Calculated properties

r2SCAN predicts that rhombohedral Cd1 Ga4 P4 S1 (R3m, #160) has a heat of formation of -0.57 eV/atom.